Computed values

According to BLYP, a (100)-oriented surface of tungsten iridium oxide WIrO4 [Cmmm] (6.6 Å slab) has a WF of 5.42 eV.
At the DFT-PBEsol level, a Sb_{Se} center (site 1 of 2) in Hg3Cd3Se2Te4 [P1] (on 1 of 4 sublattice sites) shows a substitution energy E_sub of 1.55 eV.